Relaxed structures from a DFT study of Mg on Ga's site at the Ga core of the Frank partial of vacancy type in GaAs (F-43m)

They can include metastable forms and reference structures, such as a clean host or a free molecule. Learned potentials proposed many of the starting structures, and made any amorphous part.

The defect in the dipole's cell (As308Ga307Mg, net moment 0.9 μB), relaxed in r2SCAN:
616
Lattice="21.3215 -21.2769 -1.8854 20.0624 21.2769 1.9412 0 0 16.0337" pbc="T T T"
As 23.962 -11.88 0.049
Ga 26.28 -11.05 0.026
As 26.276 -8.594 0.029
Ga 28.521 -7.631 0
As 33.076 -7.454 0.038
Ga 7.863 -6.637 0.043
Ga 35.289 -6.234 0.033
As 28.459 -5.225 0.002
Ga 24.001 -4.545 0.038
As 7.915 -4.168 0.032
As 35.302 -3.749 0.031
Ga 10.278 -3.613 -0.032
Ga 3.349 -2.957 0.031
Ga 37.621 -2.872 0.03
As 24.114 -2.112 0.038
Ga 26.381 -1.226 0.019
As 3.495 -0.472 0.042
As 37.699 -0.359 0.049
As 19.102 -18.343 0.091
Ga 21.486 -17.583 0.093
As 21.58 -15.119 0.072
Ga 23.935 -14.343 0.059
Ga 16.948 -14.091 0.077
As 17 -11.626 0.07
Ga 19.346 -10.945 0.065
Ga 12.43 -10.396 0.078
As 19.375 -8.495 0.062
As 12.444 -7.941 0.09
Ga 21.697 -7.754 0.052
Ga 14.813 -7.385 0.059
As 21.702 -5.309 0.052
As 14.846 -4.953 0.061
Ga 17.192 -4.324 0.068
Ga 30.521 -3.953 0.051
As 17.252 -1.906 0.091
Ga 29.571 -1.717 0.054
Ga 19.568 -1.171 0.069
Ga 12.705 -0.591 0.095
Ga 14.959 2.121 0.218
As 12.604 1.74 0.871
Ga 9.472 7.567 1.786
As 7.359 6.181 1.938
As 14.094 7.659 1.924
As 9.534 10.024 1.875
Ga 11.687 11.338 1.91
Ga 27.455 -14.297 2.034
As 27.465 -11.798 2.039
Ga 29.676 -10.641 2.013
As 29.729 -8.188 2.03
Ga 25.142 -7.775 2.039
Ga 31.845 -6.827 2.04
As 25.133 -5.324 2.041
Ga 27.391 -4.403 2.023
As 31.824 -4.368 2.038
As 4.505 -3.834 2.032
Ga 6.892 -3.164 2.034
Mg 33.975 -2.83 2.049
As 27.73 -1.972 2.028
Ga 23.007 -1.249 2.047
As 7.173 -0.651 2.023
As 34.069 -0.158 2.039
Ga 4.81 0.316 2.021
Ga 31.909 1.069 2.029
As 23 1.178 2.044
Ga 25.31 1.95 2.03
As 4.968 2.818 2.01
As 32.15 3.537 2.02
Ga 7.374 3.606 2.017
Ga 34.548 4.048 2.023
As 25.31 4.358 2.021
As 18.542 4.524 2.044
Ga 27.657 4.923 2.018
Ga 20.83 5.304 2.025
As 34.653 6.535 2.012
As 27.728 7.359 2.004
As 20.848 7.743 1.993
Ga 30.105 7.872 2.007
Ga 23.163 8.481 1.996
Ga 16.34 8.588 1.963
As 30.123 10.329 1.999
As 23.188 10.924 1.982
As 16.307 11.027 1.951
Ga 25.527 11.605 1.988
Ga 18.612 11.871 1.964
As 25.562 14.053 1.978
As 18.634 14.325 1.957
Ga 20.973 15.106 1.965
As 21.043 17.565 1.96
As 22.677 -18.41 2.101
Ga 17.946 -17.475 2.095
As 25.114 -15.152 2.067
As 18.067 -14.998 2.08
Ga 20.425 -14.273 2.077
As 20.477 -11.81 2.068
As 13.546 -11.325 2.071
Ga 22.812 -11.047 2.056
Ga 15.899 -10.71 2.074
As 22.833 -8.59 2.053
As 15.92 -8.259 2.075
As 8.958 -7.562 2.055
Ga 18.268 -7.619 2.068
Ga 11.307 -6.957 2.064
As 18.292 -5.182 2.072
As 11.324 -4.473 2.07
Ga 20.607 -4.452 2.06
Ga 13.733 -4.11 2.067
As 20.698 -2.017 2.063
As 13.71 -1.716 2.075
Ga 16.088 -1.071 2.082
Ga 38.941 0.446 2.051
As 16.262 1.32 2.094
Ga 18.529 2.095 2.063
Ga 13.995 5.265 2.128
As 11.571 4.745 2.537
As 12.748 1.501 3.386
As 10.85 6.882 3.662
Ga 12.896 8.283 3.906
As 12.893 10.716 3.923
As 15.14 14.258 3.943
As 17.489 17.608 3.948
As 19.965 20.875 3.948
Ga 26.268 -11.05 4.045
As 26.267 -8.592 4.048
As 12.446 -7.93 4.045
Ga 28.497 -7.598 4.031
As 33.081 -7.467 4.035
Ga 30.52 -3.951 4.023
Ga 3.35 -2.96 4.027
Ga 29.57 -1.716 3.997
Ga 26.383 -1.232 4.046
As 3.5 -0.476 4
Ga 1.158 0.393 3.994
As 30.558 0.492 4.025
Ga 35.361 0.573 4.023
As 26.415 1.149 4.043
Ga 21.87 2.018 4.048
Ga 15.044 2.116 4.029
As 8.555 2.614 4.046
As 35.629 3.09 4.042
Ga 3.744 3.648 3.995
As 28.743 4.111 4.043
As 21.921 4.452 4.036
Ga 31.126 4.503 4.045
Ga 24.228 5.191 4.04
Ga 17.436 5.349 4.046
As 31.21 6.957 4.022
Ga 33.577 7.492 4.02
As 24.275 7.622 4
As 17.441 7.78 3.987
Ga 26.615 8.275 3.987
Ga 19.737 8.589 3.998
As 26.643 10.71 3.986
As 19.748 11.036 3.975
Ga 29.016 11.255 4
Ga 15.133 11.788 3.952
Ga 22.074 11.799 3.983
As 22.118 14.255 3.972
Ga 24.471 14.97 3.983
Ga 17.457 15.14 3.956
Ga 19.856 18.396 3.957
As 19.107 -18.344 4.101
Ga 21.492 -17.586 4.107
As 21.578 -15.122 4.085
Ga 23.932 -14.347 4.075
Ga 16.945 -14.102 4.083
As 23.955 -11.883 4.063
As 16.999 -11.636 4.076
Ga 19.345 -10.949 4.073
Ga 12.436 -10.385 4.061
As 19.376 -8.498 4.07
Ga 21.698 -7.758 4.06
Ga 14.812 -7.365 4.085
Ga 7.856 -6.632 4.059
Ga 35.292 -6.237 4.076
As 21.705 -5.312 4.062
As 28.444 -5.202 4.053
As 14.837 -4.928 4.094
Ga 24.005 -4.548 4.05
Ga 17.189 -4.32 4.077
As 7.9 -4.16 4.063
As 35.304 -3.752 4.069
Ga 37.622 -2.871 4.088
As 24.115 -2.114 4.054
As 17.252 -1.902 4.068
Ga 19.567 -1.164 4.056
Ga 12.71 -0.784 4.135
As 37.697 -0.358 4.052
Ga 8.246 0.113 4.147
As 19.569 1.265 4.092
As 15.173 4.509 4.089
Ga 10.268 -3.637 4.176
Ga 11.028 3.092 4.252
As 10.354 -1.219 4.815
Ga 28.636 1.814 4.798
Ga 9.557 7.326 5.786
As 9.6 9.872 5.83
As 7.347 6.144 5.901
As 13.995 7.529 5.939
Ga 11.687 11.316 5.927
Ga 27.491 -14.315 6.047
As 27.486 -11.809 6.036
Ga 29.714 -10.674 5.954
As 29.769 -8.197 6.002
Ga 31.889 -6.79 6.027
As 31.885 -4.269 6.031
As 4.469 -3.849 6.041
Ga 34.12 -2.978 6.047
As 27.752 -1.962 6.046
As 34.146 -0.337 6.035
Ga 4.663 0.337 6.03
Ga 38.952 0.449 6.048
Ga 31.955 0.864 6.033
As 22.954 1.167 6.05
Ga 25.235 1.91 6.036
As 4.951 2.82 5.999
As 32.159 3.415 6.026
Ga 7.374 3.598 6.018
Ga 34.53 4.039 6.04
As 25.348 4.34 6.027
Ga 27.678 5.056 6.023
Ga 20.814 5.293 6.041
As 34.647 6.525 6.03
As 27.714 7.456 6.011
As 20.86 7.735 5.998
Ga 30.108 7.893 6.019
Ga 16.253 8.521 5.98
Ga 23.172 8.482 6.002
As 30.13 10.345 6.009
As 23.189 10.923 5.989
As 16.282 10.98 5.961
Ga 25.533 11.586 5.996
Ga 18.591 11.848 5.975
As 25.561 14.04 5.989
As 18.624 14.309 5.962
Ga 20.965 15.098 5.972
As 21.041 17.56 5.961
As 22.691 -18.407 6.114
Ga 17.935 -17.491 6.101
As 25.134 -15.151 6.075
As 18.057 -15.009 6.09
Ga 20.416 -14.279 6.086
As 20.472 -11.814 6.078
As 13.533 -11.307 6.079
Ga 22.806 -11.047 6.067
Ga 15.896 -10.726 6.08
As 22.83 -8.589 6.066
As 15.92 -8.281 6.077
Ga 25.138 -7.77 6.053
As 8.971 -7.568 6.061
Ga 18.265 -7.625 6.076
Ga 11.356 -7.086 6.077
As 25.128 -5.319 6.062
As 18.287 -5.19 6.078
As 11.41 -4.659 6.083
Ga 20.601 -4.459 6.066
Ga 27.379 -4.386 6.059
Ga 13.745 -4.006 6.101
Ga 6.834 -3.165 6.064
As 20.668 -2.026 6.068
As 13.859 -1.562 6.142
Ga 22.982 -1.26 6.055
Ga 16.209 -1.028 6.088
As 6.924 -0.635 6.084
As 16.062 1.373 6.135
Ga 18.395 2.111 6.08
As 18.513 4.536 6.07
Ga 13.898 5.079 6.075
As 12.11 3.434 6.386
As 10.384 -1.183 7.342
Ga 28.627 1.823 7.271
As 10.704 6.86 7.843
Ga 12.828 8.201 7.938
As 12.876 10.663 7.936
Ga 26.284 -11.046 8.044
As 26.285 -8.588 8.049
Ga 28.534 -7.624 8.02
As 33.069 -7.452 8.045
As 28.503 -5.215 8.038
As 7.916 -4.167 8.047
Ga 30.558 -3.904 8.039
Ga 10.278 -3.612 7.984
Ga 3.357 -2.957 8.049
Ga 29.551 -1.705 8.047
Ga 26.375 -1.228 8.036
Ga 8.333 0.209 7.964
Ga 1.157 0.396 8.033
As 30.548 0.492 8.034
As 26.41 1.153 8.032
As 8.585 2.822 8.045
As 35.618 3.047 8.039
Ga 3.767 3.65 8.005
As 28.742 4.12 8.011
As 21.928 4.45 8.04
Ga 31.132 4.479 8.016
Ga 24.232 5.19 8.014
As 31.211 6.941 8.018
Ga 33.57 7.504 8.027
As 24.272 7.621 8.012
As 17.45 7.779 7.981
Ga 26.612 8.272 8.031
Ga 19.744 8.585 7.991
As 26.639 10.706 8.011
As 19.75 11.031 7.979
Ga 29.01 11.253 8.011
Ga 15.119 11.752 7.964
Ga 22.074 11.794 7.989
As 15.147 14.226 7.957
As 22.111 14.247 7.979
Ga 24.459 14.959 7.987
Ga 17.463 15.127 7.967
As 17.524 17.599 7.964
Ga 19.886 18.4 7.972
As 19.992 20.879 7.956
As 19.105 -18.343 8.108
Ga 21.49 -17.582 8.11
As 21.58 -15.118 8.089
Ga 23.937 -14.341 8.076
Ga 16.944 -14.101 8.094
As 23.965 -11.878 8.066
As 16.997 -11.634 8.087
Ga 19.343 -10.95 8.082
Ga 12.427 -10.395 8.094
As 19.373 -8.499 8.08
As 12.442 -7.941 8.106
Ga 21.694 -7.757 8.07
Ga 14.812 -7.386 8.076
Ga 7.864 -6.635 8.06
Ga 35.282 -6.263 8.067
As 21.697 -5.311 8.073
As 14.844 -4.954 8.078
Ga 23.995 -4.546 8.064
Ga 17.19 -4.324 8.084
As 35.283 -3.738 8.082
Ga 37.644 -2.854 8.071
As 24.108 -2.112 8.058
As 17.25 -1.906 8.107
Ga 19.566 -1.17 8.085
Ga 12.705 -0.591 8.111
As 3.497 -0.471 8.059
As 37.712 -0.355 8.064
Ga 35.36 0.512 8.051
As 19.574 1.259 8.053
Ga 21.872 2.016 8.054
As 15.115 4.525 8.118
Ga 17.392 5.351 8.079
Ga 14.96 2.121 8.234
Ga 10.728 4.355 8.16
As 12.605 1.74 8.887
Ga 9.472 7.567 9.803
As 14.095 7.657 9.941
As 9.532 10.025 9.89
Ga 11.684 11.333 9.928
Ga 29.685 -10.628 10.03
As 29.757 -8.165 10.046
Ga 27.405 -4.395 10.04
As 4.512 -3.835 10.049
As 27.734 -1.965 10.045
As 7.174 -0.651 10.04
Ga 4.811 0.317 10.038
Ga 31.886 0.986 10.046
Ga 25.305 1.951 10.046
As 4.969 2.818 10.027
As 32.159 3.474 10.037
Ga 7.375 3.606 10.034
Ga 34.545 4.031 10.04
As 25.308 4.358 10.038
Ga 27.654 4.924 10.035
Ga 20.83 5.303 10.042
As 7.359 6.182 9.955
As 34.649 6.521 10.029
As 27.727 7.36 10.02
As 20.848 7.742 10.008
Ga 30.105 7.866 10.023
Ga 23.162 8.48 10.012
Ga 16.344 8.579 9.982
As 30.122 10.325 10.015
As 23.189 10.923 9.997
As 16.314 11.017 9.97
Ga 25.528 11.605 10.004
Ga 18.617 11.865 9.982
As 25.563 14.053 9.993
As 18.641 14.319 9.973
Ga 20.979 15.104 9.984
As 21.054 17.563 9.979
As 22.68 -18.408 10.119
Ga 17.938 -17.491 10.112
As 25.117 -15.149 10.083
As 18.061 -15.011 10.098
Ga 20.421 -14.279 10.095
Ga 27.457 -14.293 10.051
As 20.476 -11.814 10.085
As 27.472 -11.791 10.056
As 13.543 -11.328 10.086
Ga 22.811 -11.048 10.073
Ga 15.897 -10.713 10.09
As 22.835 -8.59 10.07
As 15.918 -8.262 10.091
Ga 25.145 -7.773 10.055
As 8.957 -7.561 10.071
Ga 18.265 -7.62 10.084
Ga 11.307 -6.956 10.081
Ga 31.891 -6.792 10.056
As 25.144 -5.321 10.058
As 18.287 -5.183 10.089
As 11.323 -4.473 10.087
Ga 20.599 -4.452 10.077
As 31.882 -4.271 10.055
Ga 13.732 -4.11 10.084
Ga 6.897 -3.164 10.051
Ga 34.062 -2.934 10.063
As 20.693 -2.017 10.079
As 13.71 -1.716 10.092
Ga 23.001 -1.247 10.064
Ga 16.088 -1.071 10.099
As 34.076 -0.305 10.057
Ga 38.949 0.452 10.068
As 22.996 1.179 10.06
As 16.262 1.32 10.111
Ga 18.529 2.094 10.079
As 18.542 4.522 10.059
Ga 13.995 5.263 10.145
As 11.571 4.745 10.554
As 12.748 1.5 11.403
As 10.85 6.882 11.679
Ga 12.897 8.28 11.923
As 12.892 10.715 11.94
Ga 28.509 -7.591 12.043
As 35.282 -3.739 12.049
Ga 3.358 -2.96 12.043
Ga 29.55 -1.703 12.04
As 3.502 -0.476 12.017
Ga 1.16 0.395 12.014
Ga 15.044 2.115 12.046
As 35.618 3.051 12.049
Ga 3.747 3.65 12.012
As 31.211 6.939 12.032
Ga 33.574 7.489 12.033
As 24.274 7.622 12.017
As 17.445 7.773 12.004
Ga 26.614 8.275 12.003
Ga 19.74 8.585 12.015
As 26.642 10.71 12.003
As 19.753 11.031 11.992
Ga 29.015 11.256 12.015
Ga 15.137 11.77 11.969
Ga 22.078 11.796 12
As 15.151 14.244 11.96
As 22.123 14.252 11.989
Ga 24.475 14.969 12
Ga 17.469 15.128 11.973
As 17.507 17.598 11.965
Ga 19.874 18.398 11.974
As 19.969 20.876 11.965
As 19.108 -18.343 12.119
Ga 21.492 -17.585 12.123
As 21.579 -15.12 12.102
Ga 23.934 -14.345 12.091
Ga 16.944 -14.102 12.099
As 23.958 -11.879 12.079
As 16.998 -11.636 12.091
Ga 26.272 -11.045 12.061
Ga 19.344 -10.949 12.089
Ga 12.435 -10.385 12.076
As 26.277 -8.585 12.062
As 19.375 -8.498 12.086
As 12.446 -7.93 12.061
Ga 21.697 -7.757 12.075
As 33.074 -7.464 12.062
Ga 14.811 -7.365 12.101
Ga 7.857 -6.633 12.076
Ga 35.283 -6.265 12.075
As 21.701 -5.312 12.075
As 28.49 -5.192 12.052
As 14.836 -4.928 12.111
Ga 23.999 -4.548 12.059
Ga 17.186 -4.32 12.095
As 7.901 -4.16 12.081
Ga 30.557 -3.901 12.068
Ga 37.643 -2.853 12.08
As 24.11 -2.114 12.068
As 17.25 -1.902 12.085
Ga 19.565 -1.164 12.074
Ga 26.378 -1.233 12.062
As 37.711 -0.353 12.072
As 30.549 0.492 12.059
Ga 35.36 0.514 12.063
As 26.41 1.148 12.059
As 19.568 1.265 12.109
Ga 21.868 2.019 12.066
As 8.555 2.614 12.063
As 28.743 4.114 12.058
As 15.174 4.507 12.106
As 21.919 4.452 12.053
Ga 31.131 4.478 12.055
Ga 24.226 5.191 12.057
Ga 17.438 5.343 12.063
Ga 10.268 -3.637 12.194
Ga 12.71 -0.784 12.152
Ga 8.247 0.113 12.165
Ga 11.029 3.092 12.268
As 10.354 -1.219 12.833
Ga 28.626 1.821 12.816
Ga 9.557 7.325 13.802
As 9.597 9.873 13.848
As 7.347 6.145 13.917
Ga 11.684 11.311 13.942
Ga 29.714 -10.673 13.975
As 29.769 -8.197 14.019
Ga 27.38 -4.386 14.046
Ga 4.664 0.337 14.048
As 4.951 2.82 14.016
As 32.159 3.415 14.049
Ga 7.374 3.598 14.034
Ga 34.53 4.039 14.045
As 25.347 4.34 14.043
Ga 27.678 5.056 14.04
As 34.647 6.525 14.039
As 13.996 7.526 13.956
As 27.713 7.456 14.027
As 20.861 7.734 14.017
Ga 30.107 7.893 14.026
Ga 16.256 8.512 13.996
Ga 23.172 8.481 14.02
As 30.13 10.345 14.021
As 23.191 10.922 14.007
As 16.289 10.97 13.975
Ga 25.534 11.586 14.013
Ga 18.595 11.843 13.991
As 25.563 14.039 14.007
As 18.63 14.304 13.98
Ga 20.971 15.095 13.988
As 21.052 17.558 13.976
As 22.689 -18.408 14.132
Ga 17.944 -17.473 14.118
As 25.134 -15.151 14.092
As 18.064 -14.996 14.107
Ga 20.421 -14.272 14.103
Ga 27.491 -14.315 14.064
As 20.475 -11.809 14.094
As 27.486 -11.809 14.052
As 13.535 -11.305 14.094
Ga 22.808 -11.044 14.083
Ga 15.897 -10.723 14.095
As 22.832 -8.586 14.079
As 15.921 -8.278 14.093
Ga 25.139 -7.769 14.065
As 8.972 -7.569 14.078
Ga 18.266 -7.624 14.091
Ga 11.357 -7.086 14.094
Ga 31.889 -6.79 14.066
As 25.128 -5.318 14.062
As 18.287 -5.189 14.094
As 11.41 -4.659 14.101
Ga 20.601 -4.458 14.082
As 31.885 -4.268 14.075
Ga 13.745 -4.006 14.118
As 4.469 -3.849 14.059
Ga 6.834 -3.166 14.082
Ga 34.12 -2.978 14.079
As 20.668 -2.025 14.085
As 27.752 -1.961 14.059
Ga 22.982 -1.259 14.072
Ga 16.209 -1.029 14.106
As 6.924 -0.636 14.101
As 34.146 -0.337 14.078
Ga 38.952 0.449 14.087
Ga 31.955 0.864 14.062
As 22.954 1.167 14.067
Ga 25.234 1.91 14.054
Ga 18.395 2.11 14.098
As 18.514 4.534 14.089
Ga 13.898 5.077 14.091
Ga 20.814 5.292 14.059
As 13.859 -1.563 14.16
As 16.062 1.373 14.153
As 12.11 3.433 14.402
Ga 28.636 1.817 15.288
As 10.384 -1.184 15.36
As 10.704 6.86 15.859
Ga 8.333 0.208 15.981
As 26.416 1.155 16.048
As 35.629 3.087 16.045
Ga 3.765 3.649 16.022
As 28.743 4.118 16.026
Ga 31.127 4.504 16.026
Ga 24.233 5.19 16.032
As 31.21 6.958 16.029
Ga 33.573 7.506 16.04
As 24.273 7.62 16.03
As 17.45 7.779 16
Ga 12.828 8.201 15.953
Ga 26.614 8.272 16.048
Ga 19.744 8.585 16.009
As 12.876 10.663 15.95
As 26.64 10.706 16.029
As 19.75 11.031 15.999
Ga 29.01 11.253 16.026
Ga 15.118 11.752 15.967
Ga 22.074 11.793 16.007
As 15.147 14.226 15.963
As 22.111 14.247 15.998
Ga 24.459 14.959 16.004
Ga 17.463 15.128 15.977
As 17.523 17.599 15.965
Ga 19.885 18.4 15.975
As 19.992 20.879 15.973
Ga 1.156 0.395 16.053
As 30.556 0.493 16.068
Ga 35.362 0.571 16.09
As 19.575 1.259 16.071
Ga 21.873 2.016 16.073
As 8.585 2.821 16.062
As 21.929 4.449 16.058
As 15.115 4.525 16.135
Ga 17.392 5.351 16.097
Ga 10.729 4.355 16.177
